Calculated properties

monoclinic HfO₂ [P2₁/c, No. 14], osmium substituting for hafnium (OsHf), net spin moment: 1 μB for charge -3, 0 μB for charge -4, metastable defect configuration for charge -3
functional: r²SCAN
remark: one charge is never the lowest (negative U); the host also self-traps holes; such barriers missed their lab check, and real ones can be far lower
classical hole capture barrier at charge -4 from the configuration coordinate diagram: 2.21 eV
Marcus barrier height for hole trapping at the defect with charge -4: 1.98 eV

alpha-quartz O₂Si [P3₂21, No. 154], magnesium substituting for silicon (MgSi), net spin moment: 0 μB for charge 0, 1 μB for charge -1
functional: r²SCAN
remark: it has rearranged away from the named sites; the spin is unsure; a lower electronic state was found; one vibration describes it poorly; such barriers missed their lab check, and real ones can be far lower
classical electron-capture energy barrier from the crossing of the configuration-coordinate curves, initial charge 0: 0.01 eV
classical hole capture barrier at charge -1 from the configuration coordinate diagram: 0.02 eV

β-N₄Si₃ [P6₃/m, No. 176], titanium substituting for silicon (TiSi), net spin moment: 1 μB for charge -1, 2 μB for charge -2
functional: r²SCAN
remark: such barriers missed their lab check, and real ones can be far lower
classical electron-capture energy barrier from the crossing of the configuration-coordinate curves, initial charge -1: 0.07 eV
electron capture barrier from Marcus theory (initial charge state -1): 0.07 eV

4H-CSi, silicon monovacancy complexed with fluorine substituting for carbon (VSi–FC), at the hexagonal C site and the quasi-cubic Si site, total magnetic moment 0 μB (charge -1) and 1 μB (charge -2), metastable state of charge -2
functional: HISS
remark: from an extrapolated curve; such barriers missed their lab check, and real ones can be far lower
classical electron-capture energy barrier from the crossing of the configuration-coordinate curves, initial charge -1: 0.00 eV
classical hole capture barrier at charge -2 from the configuration coordinate diagram: 2.07 eV

Si-I, substitutional zinc atom complexed with a substitutional carbon atom (ZnSi–CSi), net spin moment: 1 μB for charge -1, 0 μB for charge -2
functional: r²SCAN
remark: such barriers missed their lab check, and real ones can be far lower
classical electron-capture energy barrier from the crossing of the configuration-coordinate curves, initial charge -1: 0.07 eV
electron capture barrier from Marcus theory (initial charge state -1): 0.14 eV
Marcus barrier height for hole trapping at the defect with charge -2: 0.48 eV

InGaZnO4 [P2/m], vacancy of O next to a vacancy of Zn, with its cations ordered, on the O site with 2 Ga + 2 Zn neighbours at a mean 1.99 Å, net spin 0 μB at charge +2 and 1 μB at charge +1, in a metastable form at charge +1
functional: HSE
remark: one charge is never the lowest (negative U); from an extrapolated curve; such barriers missed their lab check, and real ones can be far lower
classical electron-capture energy barrier from the crossing of the configuration-coordinate curves, initial charge +2: 0.26 eV
electron capture barrier from Marcus theory (initial charge state +2): 0.28 eV
Marcus barrier height for hole trapping at the defect with charge +1: 0.53 eV

monoclinic O₂Zr [P2₁/c, No. 14], cobalt substituting for zirconium (CoZr), net spin moment: 4 μB for charge +1, 5 μB for charge 0
functional: r²SCAN
remark: the same atoms are lower as another defect; the spin is unsure; the host also self-traps holes; from an extrapolated curve; such barriers missed their lab check, and real ones can be far lower
classical hole capture barrier at charge 0 from the configuration coordinate diagram: 0.23 eV
Marcus barrier height for hole trapping at the defect with charge 0: 0.23 eV

β-Ga<sub>2</sub>O<sub>3</sub>, Tc-on-Ga substitution, 6-fold O-coordinated Ga site, mean distance 2.00 Å, total magnetic moment 3 μB for q = +1 and 2 μB for q = 0
functional: DD-r²SCAN
remark: such barriers missed their lab check, and real ones can be far lower
classical electron-capture energy barrier from the crossing of the configuration-coordinate curves, initial charge +1: 0.04 eV
electron capture barrier from Marcus theory (initial charge state +1): 0.04 eV